Simulation summary

Crystal; Space group; Method; Result
Cu₅AuGe; No. 65; r²SCAN; "electrons per atom (filled shells, Ge 4p) 3.3; band centre from the Fermi level (filled shells, Ge 4p) -3.82 eV"
CaMn3V4O12; C2/m; r2SCAN+U; "electrons per atom (filled shells, Mn 3d) 5.0; band centre from the Fermi level (filled shells, Mn 3d) -4.82 eV; electrons per atom (filled shells, V 3d) 3.1; band centre from the Fermi level (filled shells, V 3d) -3.52 eV; electrons per atom (filled shells, O 2p) 5.0; band centre from the Fermi level (filled shells, O 2p) -4.81 eV"
La₅AuZn₄; No. 123; r²SCAN; "electrons per atom (filled shells, Zn 3d) 9.9; band centre from the Fermi level (filled shells, Zn 3d) -7.17 eV"
La₂Ni₅Ga₄; No. 69; r²SCAN; "electrons per atom (filled shells, Ga 4s) 1.2; band centre from the Fermi level (filled shells, Ga 4s) -6.90 eV; electrons per atom (filled shells, Ga 4p) 2.3; band centre from the Fermi level (filled shells, Ga 4p) -3.03 eV"
Mo₂Rh₉Pd; No. 123; r²SCAN; "electrons per atom (filled shells, Mo 4d) 5.0; band centre from the Fermi level (filled shells, Mo 4d) -3.40 eV; electrons per atom (filled shells, Rh 4d) 8.1; band centre from the Fermi level (filled shells, Rh 4d) -3.10 eV; electrons per atom (filled shells, Pd 4d) 9.2; band centre from the Fermi level (filled shells, Pd 4d) -3.07 eV"
BaNi₅As₂; No. 71; r²SCAN; "electrons per atom (filled shells, As 4p) 4.0; band centre from the Fermi level (filled shells, As 4p) -4.73 eV"
Nb₂Pd₃Pt₄; No. 12; r²SCAN; "electrons per atom (filled shells, Nb 4d) 4.0; band centre from the Fermi level (filled shells, Nb 4d) -3.18 eV; electrons per atom (filled shells, Pd 4d) 9.2; band centre from the Fermi level (filled shells, Pd 4d) -3.23 eV; electrons per atom (filled shells, Pt 5d) 8.9; band centre from the Fermi level (filled shells, Pt 5d) -3.59 eV"
Ti₃NiIr₂ZnAl₂; No. 38; r²SCAN; "electrons per atom (filled shells, Ti 3d) 2.9; band centre from the Fermi level (filled shells, Ti 3d) -2.14 eV; electrons per atom (filled shells, Ni 3d) 8.9; band centre from the Fermi level (filled shells, Ni 3d) -2.17 eV; electrons per atom (filled shells, Ir 5d) 8.0; band centre from the Fermi level (filled shells, Ir 5d) -3.35 eV"
C₁₁H₁₁N₃O₃; No. 4; r2SCAN+rVV10; "electrons per atom (filled shells, N 2p) 3.2; band centre from the valence band top (filled shells, N 2p) -6.11 eV"
PdAu₂Bi₄; No. 166; r2SCAN+rVV10; "electrons per atom (filled shells, Pd 4d) 9.4; band centre from the Fermi level (filled shells, Pd 4d) -2.94 eV; electrons per atom (filled shells, Au 5d) 9.6; band centre from the Fermi level (filled shells, Au 5d) -4.99 eV; electrons per atom (filled shells, Bi 6s) 1.9; band centre from the Fermi level (filled shells, Bi 6s) -10.98 eV"
Sc₄CoPdCu₂; No. 166; r²SCAN; "electrons per atom (filled shells, Cu 3d) 9.7; band centre from the Fermi level (filled shells, Cu 3d) -3.35 eV"
Ag₂Be₂F₇; No. 12; r²SCAN; "electrons per atom (filled shells, Ag 4d) 9.6; band centre from the valence band top (filled shells, Ag 4d) -1.64 eV; electrons per atom (filled shells, F 2p) 5.6; band centre from the valence band top (filled shells, F 2p) -4.05 eV"
BaSr₂Mg₂Ga₂; No. 166; r²SCAN; "electrons per atom (filled shells, Ba 5p) 6.0; band centre from the Fermi level (filled shells, Ba 5p) -14.04 eV; electrons per atom (filled shells, Ga 4s) 1.6; band centre from the Fermi level (filled shells, Ga 4s) -5.68 eV; electrons per atom (filled shells, Ga 4p) 3.8; band centre from the Fermi level (filled shells, Ga 4p) -1.04 eV"
Cu₃V₂O₉(O₂); No. 12; r²SCAN; "electrons per atom (filled shells, Cu 3d) 9.0; band centre from the valence band top (filled shells, Cu 3d) -3.12 eV; electrons per atom (filled shells, V 3d) 2.9; band centre from the valence band top (filled shells, V 3d) -3.97 eV; electrons per atom (filled shells, O 2p) 4.6; band centre from the valence band top (filled shells, O 2p) -3.71 eV"
La6P5F; C2/m; r2SCAN+rVV10; "electrons per atom (filled shells, F 2p) 5.6; band centre from the Fermi level (filled shells, F 2p) -6.89 eV"
Y5Ir4Pd; P4/mmm; r²SCAN; "electrons per atom (filled shells, Y 4d) 2.1; band centre from the Fermi level (filled shells, Y 4d) -2.85 eV; electrons per atom (filled shells, Ir 5d) 8.1; band centre from the Fermi level (filled shells, Ir 5d) -2.61 eV; electrons per atom (filled shells, Pd 4d) 9.3; band centre from the Fermi level (filled shells, Pd 4d) -3.29 eV"